Simulation summary

crystal; symmetry; case; functional; remark; formation energy [eV per atom]
Tl2AlGaSe2Te2; No. 160; m/n superlattice, m = 1, n = 1; PBE+D3(BJ); -; -0.21
A15 Nb3Ga; -; -; PET-MAD-S 1.6 (machine-learned potential); -; -0.25
Ga4SbPAs2; No. 7; m/n superlattice, m = 2, n = 2; DFT (PBEsol); -; -0.26
Cd2SiGeN4; No. 156; m/n superlattice, m = 2, n = 2; DFT (PBEsol); -; 0.01
SnPbSeS; No. 123; -; DFT (PBEsol); -; -0.49
LaLuY2O6; No. 156; m/n superlattice, m = 1, n = 1; MACE-MPA-0 (machine-learned potential); -; -3.63
WVO4; No. 30; -; SCAN; doubtful: it includes the strain energy of another functional's geometry; -2.39
L12 Ni3Fe; -; -; revPBE; doubtful: it includes the strain energy of another functional's geometry; -0.09
Cd2STe; P-4m2; -; PBE+D3(BJ); doubtful: it includes the strain energy of another functional's geometry; -0.47
Co2PdPtNi2; No. 156; m/n superlattice, m = 1, n = 1; DFT (PBEsol); -; 0.05
AuCu3-type ThSn3; Pm-3m; -; DFT (PBEsol); -; -0.52
NbTiN2; No. 164; -; MACE-MPA-0 (machine-learned potential); -; -1.28
Na2TaNbO6; R3; -; DFT (PBE); -; -2.58
CdCl2; -; two-dimensional crystal; DFT-LDA; doubtful: it includes the strain energy of another functional's geometry; -1.22
IrCoSi2; No. 26; -; MACE-MPA-0 (machine-learned potential); -; -0.61
TiNbRu2Al4; No. 115; -; DFT (PBE); -; -0.44
TaNbW2C2N2; Pm; 2 + 2 superlattice; DFT (PBEsol); -; -0.77
Sc4AlInN6; No. 47; m/n superlattice, m = 1, n = 1; WC; doubtful: it includes the strain energy of another functional's geometry; -1.48
FeBr2; -; sheet; PET-OMat-S (machine-learned potential); doubtful: it includes the strain energy of another functional's geometry; -0.57
Ti2MoWSe2S2; No. 156; m/n superlattice, m = 2, n = 2; DFT (PBE); -; -0.59
InBN2; No. 156; -; DFT (r2SCAN); doubtful: it includes the strain energy of another functional's geometry; 0.07
HfVSiGe; No. 25; -; MACE-MPA-0 (machine-learned potential); doubtful: it relaxed to a cell whose proportions differ from the given one's by over 8%; -0.29
omeiite (OsAs2); No. 58; -; DFT (PBEsol); -; -0.25
MoWGe2Si2; P4mm; 1 + 1 superlattice; DFT (PBE); doubtful: it includes the strain energy of another functional's geometry; -0.16